Simulation summary

According to DFT (PBE), RuCuAl2 (#123) has a density of states at the Fermi level of 0.304 states/eV per atom and a mean Fermi velocity of 6.619 10⁵ m/s.

According to DFT (PBE), Ta3Ge2Si4 (C2) has a lattice constant a of 4.874 Å, a lattice constant b of 8.442 Å, a lattice constant c of 6.664 Å, a density of 9.694 g/cm³, a mean distance to the nearest neighbour of 2.598 Å and a β of the conventional cell of 90.09 °.